At the r2SCAN+rVV10 level, the monoclinic CaBa$_2$B$_2$N$_4$(110) surface (space group C2/m, monoclinic) (remark: may be polar) shows a surface energy of 1.54 J/m².

At the r2SCAN+rVV10 level, the tetragonal Be$_4$HgTe$_5$(100) surface (space group I$\bar{4}$m2, tetragonal) shows a surface energy of 0.46 J/m².

At the DFT (r2SCAN) level, the hexagonal Ti$_6$AlO$_3$(10$\bar{1}$3) surface (space group P6$_3$/mmc, hexagonal) shows a surface energy of 2.06 J/m².

According to DFT (r2SCAN), the hexagonal PdMnGe(10$\bar{1}$1) surface (space group P$\bar{6}$2m, hexagonal) has a surface energy of 1.08 J/m².

At the DFT (r2SCAN) level, the monoclinic Be$_2$B$_2$PN$_5$(22$\bar{3}$) surface (space group C2, monoclinic) (remark: may be polar) shows a surface energy of 2.68 J/m².

At the r2SCAN+rVV10 level, the (010) surface of CuHgBeAlTe4 (space group Pc) shows a surface energy of 0.36 J/m².

According to r2SCAN+rVV10, the trigonal Tl$_2$Te(01$\bar{1}$2) surface (space group P$\bar{3}$m1, trigonal) has a surface energy of 0.30 J/m².

According to DFT (r2SCAN), the rhombohedral ThLaB$_4$C$_2$(10$\bar{1}$4) surface (space group R$\bar{3}$m, rhombohedral) has a surface energy of 1.42 J/m².

According to DFT (r2SCAN), the tetragonal Be$_3$Cu(201) surface (space group P$\bar{4}$m2, tetragonal) has a surface energy of 2.48 J/m².

According to DFT (r2SCAN), the rhombohedral NbBa$_2$TlO$_6$(01$\bar{1}$5) surface (space group R$\bar{3}$, rhombohedral) has a surface energy of 1.00 J/m².

According to r2SCAN+rVV10, the orthorhombic UCs$_2$O$_4$(101) surface (space group Pbam, orthorhombic) has a surface energy of 0.55 J/m².

According to r2SCAN+rVV10, the (010) surface of InGa3Se5 (space group P1) has a surface energy of 0.47 J/m².

At the DFT (r2SCAN) level, the orthorhombic CuLuSrS$_3$(011) surface (space group Cmcm, orthorhombic) shows a surface energy of 0.59 J/m².

At the DFT (r2SCAN) level, the orthorhombic VAcO$_4$(010) surface (space group Cmce, orthorhombic) shows a surface energy of 0.49 J/m².

According to DFT (r2SCAN), the orthorhombic SnNiFe(130) surface (space group Cmcm, orthorhombic) has a surface energy of 1.28 J/m².

According to r2SCAN+rVV10, the (0001) surface of Ba5Ru2O9I2 (space group R3m) has a surface energy of 0.12 J/m².

At the DFT (r2SCAN) level, the cubic Pd$_6$YCaB(111) surface (space group F$\bar{4}$3m, cubic) shows a surface energy of 1.37 J/m².

According to DFT (r2SCAN), the (100) surface of Mo3GaSi5 (space group Fmm2) has a surface energy of 2.11 J/m².

According to DFT (r2SCAN), the orthorhombic PtPa$_3$(010) surface (space group Pnma, orthorhombic) has a surface energy of 1.63 J/m².

According to r2SCAN+rVV10, the (110) surface of Cs8PdI6 (space group I4/mmm) has a surface energy of 0.31 J/m².

At the DFT (LDA) level, the monoclinic Cu$_2$Mg$_3$(10$\bar{1}$) surface (space group C2/m, monoclinic) shows a surface energy of 0.98 J/m².

According to DFT (r2SCAN), the (221) surface of WFeIr2 (space group Cmcm) has a surface energy of 2.87 J/m².

According to r2SCAN+rVV10, the triclinic Ir$_7$As$_5$Te$_2$Se$_9$(001) surface (space group P1, triclinic) (remark: may be polar) has a surface energy of 1.38 J/m².

According to DFT (r2SCAN), the tetragonal Ag$_{35}$La(102) surface (space group P4/mmm, tetragonal) has a surface energy of 1.00 J/m².

According to r2SCAN+rVV10, the (10-12) surface of Cd4(BH4)I7 (space group P3m1) has a surface energy of 0.16 J/m².

According to DFT (r2SCAN), the triclinic La$_4$K$_5$HO$_8$(010) surface (space group P$\bar{1}$, triclinic) has a surface energy of 0.69 J/m².

At the r2SCAN+rVV10 level, a (010)-oriented surface of Cl5CuNd6O13W2 (space group P-1) shows a surface energy of 0.79 J/m².

At the DFT (r2SCAN) level, the (001) surface of Ta5Zn (space group P21/m) shows a surface energy of 1.28 J/m².

According to DFT (r2SCAN), the (-111) surface of Cs24Sn7As2Te23 (space group P1) has a surface energy of 0.19 J/m².

According to r2SCAN+U, the rhombohedral RhCrO$_3$(10$\bar{1}$4) surface (space group R$\bar{3}$, rhombohedral) has a surface energy of 1.90 J/m².

At the DFT (r2SCAN) level, the monoclinic Be$_2$GeSiBN$_5$(10$\bar{3}$) surface (space group C2, monoclinic) shows a surface energy of 2.55 J/m².

At the r2SCAN+rVV10 level, the tetragonal GaIr$_2$Ta$_2$Sb(213) surface (space group I$\bar{4}$2d, tetragonal) (remark: may be polar) shows a surface energy of 2.49 J/m².